optB86b-vdW run on ilmenite-type LiNbO3 (R-3) finished: magnetic moment = 0.00 μB per atom
r²SCAN+rVV10 run on Y2RhAg (P4/mmm, No. 123) finished: magnetic moment = 0.00 μB per atom
HSE run on TbSbO4 (P-1, No. 2) (remark: 4f moments left out) finished: magnetic moment = 0.00 μB per atom
optB86b-vdW run on ZrSnTe4 (Cmc21, No. 36) finished: magnetic moment = 0.00 μB per atom